Calculated properties

[HSE06 on r2SCAN geometries] amorphous InGaZnO4 with a low mass density of 5.24 g cm⁻³, O atom (bonded to 2 In and 1 Ga; 3.57 Å from the defect) at interstitial H (charge +1; as a hydroxyl; nearest metals In at 2.6 Å, In at 2.7 Å, Ga at 3.0 Å, Ga at 3.1 Å and Zn at 3.1 Å) (remark: such values missed their lab check; a learned potential made the glass): quadrupole coupling C_Q of ¹⁷O = 5.53 MHz